PBEsol (partly with r2SCAN force constants) + T-matrix and Boltzmann transport predicts that arsenic on the oxygen site (AsO) in corundum-type Ga2O3 (q = +5, As relaxed off-site to a vacancy–interstitial-like geometry, no electron–phonon scattering, isotropic average) (remark: the same calculation in r2SCAN missed its lab check on dopants that give free carriers; the defect's scattering is probably a little low; rough, as it's largely extrapolated to long waves) has a κph (T = 300 K, n_def = 1 × 10²¹ cm⁻³) of 3.32 W m-1 K-1. HSE06 (partly with r2SCAN force constants) + T-matrix and Boltzmann transport gives germanium on the indium site (GeIn) in ZnInGaO4 (R3m, No. 160) (ordered model, q = +1, n_def = 1×10²⁰ cm⁻³, without phonon-carrier scattering) (remark: the same calculation in r2SCAN missed its lab check on dopants that give free carriers; the defect's scattering is probably a little low; the real, disordered material conducts heat much less well) a c-axis lattice thermal conductivity κL at 300 K of 16.8 W m-1 K-1. PBEsol (partly with r2SCAN force constants) + T-matrix and Boltzmann transport predicts that palladium on the zinc site (PdZn) in wurtzite ZnO (defect conc. 1E20/cm3, q = +1, 3 unpaired e⁻, directional avg., excl. free-carrier scattering) (remark: the same calculation in r2SCAN missed its lab check on dopants that give free carriers; the defect's scattering is probably a little low; leaves out scattering by the defect's spin or reorientation) has a κL (300 K, defect IFC perturbation only) of 34.1 W m-1 K-1. PBEsol (partly with r2SCAN force constants) + T-matrix and Boltzmann transport predicts that scandium on the aluminum site (ScAl) in corundum (Al2O3) (1×10²⁰ defects per cm³ in the -1 charge state, 1 unpaired spin each, without phonon-carrier scattering, isotropic average) (remark: the same calculation in r2SCAN missed its lab check on dopants that give free carriers; the defect's scattering is probably a little low; leaves out scattering by the defect's spin or reorientation; sensitive to a small gap between the defect's levels) has a κL (300 K, defect IFC perturbation only) of 32.8 W m-1 K-1. PBEsol (partly with r2SCAN force constants) + T-matrix and Boltzmann transport gives the nitrogen interstitial (N_i) in zinc-blende BP (F-43m, No. 216) ([defect] = 1×10²⁰ cm⁻³, q = -1, ignoring scattering from mobile carriers) (remark: the same calculation in r2SCAN missed its lab check on dopants that give free carriers; may not be converged in the phonon mesh; from a small supercell, whose images affect the defect strongly; rough, as an atom is too loosely held to be harmonic) a lattice thermal conductivity at 300 K with defect scattering from force-constant changes only (defect mass neglected) of 243 W m-1 K-1. r2SCAN + T-matrix and Boltzmann transport predicts that hydrogen on the tellurium site (HTe) in zinc-blende ZnTe (defect charge +1, off-center H resembling an interstitial next to a vacancy, scattering by free carriers excluded, 1e20 defects per cm³) (remark: this method missed its lab check on dopants that give free carriers; the defect's scattering is probably a little low) has a κL (300 K, defect IFC perturbation only) of 6.65 W m-1 K-1. r2SCAN + T-matrix and Boltzmann transport gives sulfur on the nitrogen site (SN) in β-Si3N4 (N position 2c on the triad axis, defect charge -1, n_defect = 1 × 10²⁰ cm⁻³, carrier–phonon scattering omitted, orientation-averaged) (remark: this method missed its lab check on dopants that give free carriers; the defect's scattering is probably a little low; this method makes the pure crystal's conductivity far too high) a κL (300 K, defect IFC perturbation only) of 114 W m-1 K-1. HSE06 (partly with r2SCAN force constants) + T-matrix and Boltzmann transport gives tantalum on the carbon site (TaC) in 4H-SiC (polytype 4H, site C(k), defect charge +3, Ta relaxed off-site (akin to interstitial + adjacent vacancy), defect density 1e20 cm^-3, scattering by free carriers excluded, direction-averaged) (remark: the same calculation in r2SCAN missed its lab check on dopants that give free carriers; from a small supercell, whose images affect the defect strongly) a κL (300 K, defect mass perturbation only) of 139 W m-1 K-1. r2SCAN + T-matrix and Boltzmann transport predicts that the copper interstitial (Cu_i) in diamond (C) (q = -2, S = 1/2, n_def = 1 × 10²⁰ cm⁻³, no scattering by free electrons or holes) (remark: this method missed its lab check on dopants that give free carriers; leaves out scattering by the defect's spin or reorientation) has a lattice thermal conductivity at 300 K with defect scattering from force-constant changes only (defect mass neglected) of 521 W m-1 K-1. r2SCAN + T-matrix and Boltzmann transport predicts that nitrogen on the oxygen site (NO) in m-HfO2 (CN = 3 O site, charge +4, 1 unpaired electron, N relaxed away from the lattice site (vacancy plus neighbouring interstitial-like), free-carrier scattering neglected, 1e20 defects per cm³, direction average) (remark: this method missed its lab check on dopants that give free carriers; the defect's scattering is probably a little low; leaves out scattering by the defect's spin or reorientation; the host's anharmonic force constants fit less well than usual) has a κL (300 K, defect IFC perturbation only) of 9.53 W m-1 K-1. PBEsol (partly with r2SCAN force constants) + T-matrix and Boltzmann transport gives the aluminum interstitial (Al_i) in wurtzite GaN (P6_3mc, No. 186) ([defect] = 1×10²⁰ cm⁻³, q = +1, ignoring scattering from mobile carriers) (remark: the same calculation in r2SCAN missed its lab check on dopants that give free carriers; the defect's scattering is probably a little low; rough, as an atom is too loosely held to be harmonic) a lattice thermal conductivity perpendicular to the c axis at 300 K of 82.3 W m-1 K-1 and a c-axis lattice thermal conductivity κL at 300 K of 81.4 W m-1 K-1. HSE06 (partly with r2SCAN force constants) + T-matrix and Boltzmann transport predicts that tantalum on the aluminum site (TaAl) in cubic AlP ([defect] = 1×10²⁰ cm⁻³, q = +2, ignoring scattering from mobile carriers) (remark: the same calculation in r2SCAN missed its lab check on dopants that give free carriers; the defect's scattering is probably a little low; from a small supercell, whose images affect the defect strongly) has a κL (300 K, defect IFC perturbation only) of 61.6 W m-1 K-1. PBEsol (partly with r2SCAN force constants) + T-matrix and Boltzmann transport gives silver on the aluminum site (AgAl) in wurtzite AlN (P6_3mc, No. 186) (defect conc. 1E20/cm3, q = +1, 3 unpaired e⁻, directional avg., excl. free-carrier scattering) (remark: the same calculation in r2SCAN missed its lab check on dopants that give free carriers; the defect's scattering is probably a little low; leaves out scattering by the defect's spin or reorientation; from a small supercell, whose images affect the defect strongly) a κL (300 K, defect IFC perturbation only) of 160 W m-1 K-1. HSE06 (partly with r2SCAN force constants) + T-matrix and Boltzmann transport gives interstitial Pd in diamond cubic Si (Fd-3m) (neutral, 1e20 defects/cm³) (remark: the same calculation in r2SCAN missed its lab check; rough, as an atom is too loosely held to be harmonic) a 300 K lattice thermal conductivity with phonon MFPs boundary-limited to 20 nm of 14.1 W m-1 K-1, a 300 K lattice thermal conductivity with phonon MFPs boundary-limited to 100 nm of 28.8 W m-1 K-1 and a 300 K lattice thermal conductivity with phonon MFPs boundary-limited to 1000 nm of 45.5 W m-1 K-1. HSE06 (partly with r2SCAN force constants) + T-matrix and Boltzmann transport gives the chromium interstitial (Cr_i) in zinc-blende GeSi (F-43m, No. 216) (ordered structure, charge state +1, 5 unpaired electrons, free-carrier scattering neglected, defect concentration 1 × 10²⁰ cm⁻³) (remark: the same calculation in r2SCAN missed its lab check on dopants that give free carriers; leaves out scattering by the defect's spin or reorientation; the real, disordered material conducts heat much less well) a lattice thermal conductivity at 300 K with defect scattering from force-constant changes only (defect mass neglected) of 103 W m-1 K-1. PBEsol (partly with r2SCAN force constants) + T-matrix and Boltzmann transport predicts that the aluminum interstitial (Al_i) in cubic GaP (defects of charge +1, ignoring scattering from mobile carriers) (remark: the same calculation in r2SCAN missed its lab check on dopants that give free carriers; the defect's scattering is probably a little low; may not be converged in the phonon mesh) has a phonon thermal conductivity at 300 K and a defect density of 1 × 10¹⁷ cm⁻³ of 96.2 W m-1 K-1, a phonon thermal conductivity at 300 K and a defect density of 1 × 10¹⁸ cm⁻³ of 90.2 W m-1 K-1, a phonon contribution to the thermal conductivity at 300 K with 1 × 10¹⁹ defects per cm³ of 65.6 W m-1 K-1, a lattice thermal conductivity (LTC) with 1 × 10^20 defects/cm^3 at T = 300 K of 33.1 W m-1 K-1 and a κph (T = 300 K, n_def = 1 × 10²¹ cm⁻³) of 14.7 W m-1 K-1.